Computed values

DFT-r2SCAN predicts that CoPt2 (space group No. 63) has a volume of 14.2 Å³/atom.